First-principles data

Within r2SCAN meta-GGA, a Zr substitutional on La (Zr_La) (site 1 of 2) in La6PtSe5 [C2/m, no. 12] (1 in 18) is found to have a mean density of states in a window of roughly ±0.4 eV centred on EF of 0.587 states/eV per atom.

Within HSE06 hybrid DFT, S substituting for O (site 2 of 2) in BaNi2V2O8 [R-3] (1 in 32) is found to have a lattice parameter a of 5.037 angstrom, a c lattice constant of 23.49 angstrom, a ⟨dNN⟩ at the dopant site of 2.166 angstrom and a per-atom volume change ΔV/V0 of 3.272 %.

Within DFT (PBEsol), Cd4ZnHgTe6 [P1, no. 1] is found to have a computed energy gap of 0.44 eV.

Within DFT (PBEsol), the (001) TaW2Mo8 surface [C2/m, no. 12] (17.8 Å film) is found to have a mean density of states in a window of roughly ±0.2 eV centred on EF of 0.653 states/eV per atom.

Within r2SCAN meta-GGA, CoAg2Al2 [I4mm, no. 107] is found to have a mean density of states in a window of roughly ±0.2 eV centred on EF of 0.341 states/eV per atom, a DOS spin polarization near EF of -17.08 % and a maximum local spin moment of 1.213 μB.

Within SCAN, a Na substitutional on Ga (Na_Ga) in Ga2Se2Te [I41md, no. 109] (1 in 12) is found to have a computed largest eigenvalue gap in the neighborhood of the Fermi level of 0.918 eV and a computed occupied-unoccupied gap of 0.918 eV.

Within DFT (PBEsol), the (10-10) Pt3B2 surface [R-3c, no. 167] (5.1 Å film) (remark: doubtful) is found to have a mean density of states in a window of roughly ±0.2 eV centred on EF of 0.290 states/eV per atom.

Within DFT (PBEsol), the (110) NiTaO4 surface [I41md, no. 109] (7.0 Å film) is found to have a magnetic moment per atom of 0.17 μB/atom.

La5SnTe4 [I4/m, no. 87] was studied in r2SCAN meta-GGA, where its formation energy per atom equals -1.71 eV/atom.

Mn substituting for Ir in NaMgIrH6 [F-43m] (1 in 4) was studied in DFT (PBEsol), where its substitutional energy equals 2.94 eV.

W6PdIr [Pm-3, no. 200] was studied in optB88-vdW, where its cell volume per atom equals 15.9 A^3/atom.

The (001) surface of Ba6Mg2In [Fmmm] (9.1 Å film) was studied in r2SCAN+SOC (remark: doubtful), where its mean density of states in a window of roughly ±0.2 eV centred on EF equals 1.149 states/eV per atom.

Within PET-OMat-S (machine-learned potential), an Al substitutional on In (Al_In) in chalcopyrite AgInS2 (1 in 8) is found to have a substitutional energy of -1.23 eV.

Within DFT-LDA, the neutral P vacancy (V_P) (site 1 of 3) in Ga6P5Sb [Cm, no. 8] (36-atom cell, from the pure elements) (remark: doubtful: it includes the strain energy of another functional's geometry) is found to have a formation enthalpy of 2.80 eV.

A Ga substitutional on B (Ga_B) in YPt6B2 [P-31m, no. 162] (1 in 6) was studied in HISS, where its mean density of states in a window of roughly ±0.4 eV centred on EF equals 0.235 states/eV per atom.

Ni substituting for Rh (site 2 of 2) in Rh3In [I4/mmm] (3.7% Ni) was studied in N12, where its mean density of states in a window of roughly ±0.4 eV centred on EF equals 1.092 states/eV per atom.